YTiSbO6 (P312) by r2SCAN -> density 5.23 g/cm^3, formation energy ΔE_cp relative to the most competing phases 19 meV per atom, cohesion energy 5.97 eV/atom
CuAlTeS (Cc) by r2SCAN -> bulk modulus K 69 GPa
MgWC₂ (P6₃/mmc, No. 194), nonmagnetic calculation by HSE06 -> density 8.60 g/cm^3
RaAu2SiS4 (I222) by r2SCAN -> mean atomic volume 26 Å^3/atom
TeO2 (Pnma), (001) surface by r2SCAN -> ionization energy 6.8 eV
alpha-As2Te3 (C2/m) by r²SCAN+rVV10 -> magnetic moment 0.0 μ_B/atom
ordered CdIn₃SnAs₀.₅P₄.₅ (P2, No. 3), temperature: 300 by Boltzmann equation in r²SCAN+rVV10 -> average κ_lat (r2SCAN+vdW, 300 K) 22.6 W/m-K, r2SCAN BTE phonon thermal conductivity κ_ph in the direction of poorest heat conduction at room temperature 22.16 W/m-K, highest-to-lowest directional ratio of lattice thermal conductivity κ_l at room temperature obtained by solving the BTE with r2SCAN force constants 1.03, average frequency-normalised phonon linewidth at room temperature (Boltzmann transport, r2SCAN) 0.47 %
ordered K₀.₅Na₀.₅LiMgSiS₄ (P4̄, No. 81) by r²SCAN+rVV10 -> mean atomic volume 21 Å^3/atom
Cs₂RbTaO₄ (R3̄, No. 148), (112̄0) slab by r2SCAN -> surface energy per unit area 0.2 J m⁻²
Pd₅GaI₂ (I4/mmm, No. 139) by Meep, on r²SCAN -> wire-grid polarization extinction ratio (PER) at 193 nm 26.5 dB, wire-grid pass-axis transmission (193 nm) 28 %
Hg3CdBr8 (R-3m) by r²SCAN+rVV10 -> bulk modulus K 19 GPa
AuSbS2 (P3121) by r2SCAN -> shear modulus 13 GPa, Young modulus 33 GPa
NiGaO₃ (P1̄, No. 2) by r²SCAN+U -> density 6.21 g/cm^3, formation energy ΔE_cp relative to the most competing phases 113 meV per atom
CaZn₂N₂ (P3̄m1, No. 164), (0001) slab by r2SCAN -> ionization energy 3.9 eV
K₂CdGeSe₄ (I4̄2m, No. 121) by r²SCANh -> calculated band gap 2.8 eV
KIrAs (P4/nmm, No. 129) by r2SCAN -> bulk modulus K 25 GPa